DFT results

| Formula | Space group | Case | Theory | Remark | Result |
|---|---|---|---|---|---|
| alpha-quartz GeO2 | P3121 | Y on Ge's site, charge +1, spin 1, about C1 symmetry | r2SCAN on HSE06 geometries | a lower, rearranged state exists; the ground state is unsure | total spin population on the Ge atoms -0.02 electrons; total spin population on the O atoms 2.03 electrons; total spin population on the Y atoms -0.01 electrons |
| monoclinic zirconium(IV) oxide | No. 14 | Zr-site Ge neighboring Zr-site Mg, charge -1, spin 1/2, about C1 symmetry | PBEsol on HSE06 geometries | this charge is never the stable one | total spin population on the Ge atoms 0.00 electrons; total spin population on the Mg atoms 0.00 electrons; total spin population on the O atoms 1.01 electrons; total spin population on the Zr atoms -0.01 electrons |
| zinc-blende SiGe | No. 216 | Si-site Mn, an ordered alloy, charge -1, spin 2, about Cs symmetry | PBEsol on HSE06 geometries | may be spin-contaminated | total spin population on the Ge atoms -0.01 electrons; total spin population on the Mn atoms 3.91 electrons; total spin population on the Si atoms 0.10 electrons |